Computed values

[ωB97X-D3(BJ)] gaseous HfF3(OH)⁻, doublet, anion of: trifluoro(hydroxo)hafnium: shortest Hf-F distance (center to ligand) = 1.976 Å, longest Hf-F distance (center to ligand) = 1.998 Å, Hf-O distance = 2.016 Å, smallest F-Hf-F angle = 92 degrees, largest F-Hf-F angle = 168 degrees, smallest F-Hf-O angle = 90 degrees
[r2SCAN+rVV10] H2Se on O-precovered Ir(111) (quarter monolayer, fcc hollows, 2×2 periodicity), non-dissociative adsorption, θ = 0.98 nm⁻² (remark: not checked against measurements): adsorption energy (negative if bound) = -1.55 eV
[r2SCAN+rVV10] unsupported 8-cation-layer (110) slab cleaved from ferroelectric o-ZrO2 (Pca21), in-plane variable-cell relaxation, area A taken as cut, bare surfaces, polar axis ∥ [001] (remark: not checked against measurements): mean bond length of O bound to 2 cations (at the surface) = 2.01 Å, mean Bader charge of O bound to 2 cations (at the surface) = -1.26 e, mean bond length of O bound to 3 cations (at the surface) = 2.12 Å, mean Bader charge of O bound to 3 cations (at the surface) = -1.32 e
[r2SCAN with HSE06 band edges] α-Ga2O3 (space group R-3c), interstitial Zn, with the pure elements as reservoirs (remark: a lower state may be missing; not checked against measurements): formation energy with Fermi level in mid gap = 0.62 eV, most stable charge with Fermi level in mid gap = 2 e
[r2SCAN+rVV10] amorphous HfO2 with 6.7 OH per nm², MoCl5 adsorbed, 1.19 nm² cell (remark: not checked against measurements; includes a rearrangement of the surface; one patch of a glass that a learned potential made): molecular adsorption energy (negative if bound) = -2.93 eV
[r2SCAN+rVV10//rev-vdW-DF2] decomposition of chemisorbed or physisorbed CH3C(CH2)N to surface-bound CH2C(CH2)N and H on Ni/Si-terminated NiSi(111) (remark: not checked against measurements; the surface itself rearranges): reaction energy (each species adsorbed separately) = -0.58 eV
[scalar-relativistic ωB97M-V] an isolated pair of neutral O and Bi atoms, lowest electronic state found, spin-unrestricted (remark: unlike r2SCAN's): net number of unpaired spins (0.9 Å apart) = 1
[transition-state theory on RPBE//r2SCAN+rVV10] amorphous InGaZnO4 with 6.9×10¹⁴ OH/cm², reaction O-Ta(NMe2)4* + H2O → O-Ta(NMe2)3(OH)* + HNMe2 (co-reactant's ligand exchange; following O-H* + Ta(NMe2)5 → O-Ta(NMe2)4* + HNMe2; the grafted Ta is bonded to two O of the surface), A = 1.16 nm² per surface cell (remark: r2SCAN+rVV10 missed its lab check on barriers; a higher saddle may lie on the way; a lower path may exist; one patch of a glass that a learned potential made; the barrier may be largely the molecule's release from another site): log10 of the rate of crossing the barrier in s⁻¹ (from the gas at 1 Torr, per free site, 100 °C) = -13.9, log10 of the rate of crossing the barrier in s⁻¹ (from the gas at 1 Torr, per free site, 200 °C) = -10.7, log10 of the rate of crossing the barrier in s⁻¹ (from the gas at 1 Torr, per free site, 300 °C) = -8.6, log10 of the rate of crossing the barrier in s⁻¹ (from the gas at 1 Torr, per free site, 400 °C) = -7.1, log10 of the rate constant of crossing the barrier in s⁻¹ (from the adsorbed state, 100 °C) = -4.5